Simulation summary

Within PET-OMat-S (machine-learned potential), HfMoNiSi2 in I-4m2 (remark: without LO-TO splitting) is found to have a highest-frequency Γ mode without LO–TO splitting of 492 cm^-1.
Within HSE, ZrRh2Ga in I4/mmm is found to have an atomic volume of 15.4 A^3/atom.